DFT results

Cd2SSe (P4/mmm, No. 123) / GGA-PBE / atomic volume 22.2 Å³/atom
Ag3AsSe3 (R3c, No. 161), biaxial ε_∥ = -1%, (0001) plane / GGA-PBE / (0001) out-of-plane strain 2.044 %
Ce3HfO8 (P4/mmm, No. 123) / r²SCAN / formation energy -3.68 eV per atom
SiSe2 (Pa-3) / WC / computed bandgap 0.00 eV; vs expt.: SiSe2 (phase not stated): band gap 2.4 eV
CsTlI2 (P4/mmm) / GGA-PBE / formation energy -1.16 eV per atom
rock-salt carborundum (Fm-3m, No. 225) / GGA-PBE (remark: doubtful: it includes the strain energy of another functional's geometry) / formation energy 0.47 eV per atom; vs expt.: SiC (β, cubic, F-43m): formation enthalpy -65.3 kJ/mol (298 K)
Sn3ZnO4 (Pmm2, No. 25), biaxial ε_∥ = +1%, (001) plane / PBE+D3(BJ) / atomic volume 17.6 Å³/atom
PbSn3O4, 2D form / GGA-PBEsol / formation energy -1.19 eV per atom
Al2AsSb (P3m1, No. 156), -1% [0001] uniaxial strain / GGA-PBE / strain energy per atom 0.913 meV per atom / uniaxial tensile stress (negative in compression) -1.102 GPa
zinc-blende scandium(III) nitride / HSE / computed direct band gap 3.660 eV; vs expt.: ScN (rock-salt, Fm-3m): smallest direct gap 2.1 eV
In3GaTeSe3 (Pm, No. 6), biaxial ε_∥ = -2.25%, (001) plane / r2SCAN+D3(BJ) / electron effective mass 0.15 m_e
In8Te2Se3S3 (P3m1, No. 156) / r2SCAN+rVV10 (remark: doubtful: it includes the strain energy of another functional's geometry) / formation energy -0.60 eV per atom
MgCd3Se2Te2 (P3m1, No. 156) / AM05 / electron effective mass 0.10 m_e
InScO3 (R32, No. 155) / LDA / atomic volume 11.8 Å³/atom
niobium hemicarbide (P-3m1, No. 164), +2.4% (0001) biaxial strain, out-of-plane dimension fixed / r²SCAN / DOS within ~0.2 eV of E_F 0.360 states/eV per atom
AuAgGa2 (Fm-3m, No. 225) / GGA-PBEsol / DOS within ~0.2 eV of E_F 0.378 states/eV per atom / average Fermi velocity 11.19 10⁵ m/s
PdNiSi2 (Pmn2_1, No. 31), -1% [001] uniaxial strain / MACE-MPA-0 (machine-learned potential) / atomic volume 13.5 Å³/atom
V2WMoSe8 (P-6m2, No. 187), constrained to the V2WMoS8 lattice / GGA-PBE / magnetic moment per atom 0.12 μ_B/atom
SnSi4C5 (Imm2) / r²SCAN / directionally averaged hole effective mass (harmonic mean) 0.577 m_e
B2NAs (P-4m2, No. 115), biaxial ε_∥ = -0.5%, (110) plane / GFN1-xTB (tight binding) / lowest zone-center optical phonon frequency (negative if imaginary) 309.3 cm-1
L10 silver antimony ditelluride / PBEsol+SOC (remark: doubtful) / DOS within ~0.2 eV of E_F 0.455 states/eV per atom / average Fermi velocity 5.022 10⁵ m/s
NaLiNb2O6 (R3, No. 146), at 2 GPa / GGA-PBEsol / unit-cell edge length a 5.302 Å / length of lattice vector c 13.73 Å / density 4.647 g/cm3 / mean NN distance 1.952 Å / relative change in volume ΔV/V_0 -1.768 %
zinc silicon nitride (P3m1, No. 156), +0.5% [0001] uniaxial strain / GGA-PBEsol (remark: without LO-TO splitting) / highest Γ-point phonon frequency 996 cm-1
Al4SbAs3 (P-43m, No. 215), +3% [001] uniaxial strain / CHGNet 0.3.0+D3(BJ) (machine-learned potential) / atomic volume 23.8 Å³/atom
WMoO4 (P-6m2, No. 187) / LDA / computed bandgap 0.44 eV
Hf2ZrS6, 2D form, under an in-plane biaxial strain of -1% / rev-vdW-DF2 (remark: doubtful) / electron effective mass 0.42 m_e
NbTi (Pm-3m) / BLYP / computed bandgap 0.00 eV
MgMnSe2 (I4_1/amd, No. 141) / SevenNet-0 (machine-learned potential) / formation energy -0.79 eV per atom
PbZrCO (P3m1) / r2SCAN+rVV10 / computed bandgap 0.42 eV
Ta2NbC3 (P-6) / PET-OMat-S (machine-learned potential) / atomic volume 12.3 Å³/atom
Fe5Co4Ni (R-3m) / MACE-MPA-0 (machine-learned potential) / single-crystal elastic constant C44 80.12 GPa / ν_H 0.300 / isotropic aggregate V_P 6.287 km/s / speed of sound (shear waves, polycrystal) 3.361 km/s / Debye temperature from elastic wave velocities 492.6 K
Hf3ZrN2 (Amm2, No. 38), biaxial ε_∥ = -2%, (001) plane / PET-OMAD-S (machine-learned potential) / strain energy per atom 15.86 meV per atom / direction-averaged in-plane stress σ_ip (positive for tension) -8.447 GPa